When the V<sub>Ge</sub>-P<sub>Ge</sub> complex in Ge (germanium) (at the measured lattice, charge 0, spin 1/2, about Cs symmetry, nucleus: Ge with 3 Ge at 2.46 to 2.48 Å, with the most spin) is calculated with DD-PBE0 on HSE06 geometries (remark: probably depends on the cell's size; sensitive to the k-mesh; rough, as it's sensitive to the k-mesh; the isotropic part lacks core polarization), the ⁷³Ge isotropic HF parameter a is -138 MHz and the anisotropic ⁷³Ge hyperfine coupling constant b (A∥ = a + 2b) is -11.5 MHz.